First-principles data

| Compound | Space group | Case | Method | Remark | Result |
|---|---|---|---|---|---|
| TaS₂Cl₂ | P1̄ | H interstitial defect (Hᵢ) | r²SCAN+rVV10, against HSE06's band edges | - | distance of the deepest charge transition level from the closer band edge 0.98 eV; acceptor ionization energy 0.98 eV; H⁺ interstitial formation energy at the valence band edge 1.49 eV |
| (1 3 1) Lu₂NiSn₆ surface | Cmmm | non-spin-polarized | DFT (r2SCAN) | - | E_vac − E_F 4.1 eV |
| Nd4TeSe5 | I-4 | - | DFT (r2SCAN) | - | volume 28 Å³ per atom |
| Ba₂Bi₂O₇ | Imma | - | hybrid DFT (HSE06) | - | calculated bandgap energy 1.5 eV |
| Rb₂BaCu₄O₈ | C2/m | - | DFT (r2SCAN) | - | mass per unit volume 4.53 g/cm³; decomposition energy ΔE_d (compound minus competing phases) 37 meV atom⁻¹; cohesive energy E_c 4.03 eV/atom |
| α-sodium aluminate | - | neutral O vacancy defect (Vac(O)), O-rich | DFT (r2SCAN) | - | defect formation energy 7.3 eV |
| K₂TaNbO₆ | P4mm | - | DFT (r2SCAN) | - | mass per unit volume 5.80 g/cm³; decomposition energy ΔE_d (compound minus competing phases) 2 meV atom⁻¹; cohesive energy E_c 6.16 eV/atom |
| Zn2(NH2)F3 | P2221 | - | HSEsol | - | calculated smallest direct gap 5.22 eV; mass per unit volume 3.34 g/cm³; decomposition energy ΔE_d (compound minus competing phases) 48 meV atom⁻¹ |
| CaBe2N2 | I4/mcm | no spin | DFT (r2SCAN) | - | volume 11 Å³ per atom |
| YCrTeO₆ | P3̄1c | - | hybrid DFT (HSE06) | - | calculated smallest direct gap 4.64 eV |
| LuNb₄O₈ | P6̄m2 | He interstitial defect (Heᵢ) | DFT (r2SCAN) | - | change in total magnetization of the cell upon insertion of one He atom 0.00 Bohr magnetons |
| NiIrGa₂ | P4/mmm | - | DFT (r2SCAN) | - | volume 13 Å³ per atom |
| ScWC2 | P63/mmc | - | DFT (r2SCAN) | - | formation enthalpy -0.5 eV/atom |
| AuZnAl | F-43m | (211) surface | DFT (r2SCAN) | perhaps lowered by a distortion | E_surf 1.0 J m-2 |
| NbRh₄Ga₃ | C2/m | - | DFT (r2SCAN) | - | net magnetization 0.0 μB per atom |
| MgBe4Se2S3 | P3m1 | - | r²SCAN+rVV10 | - | net magnetization 0.0 μB per atom |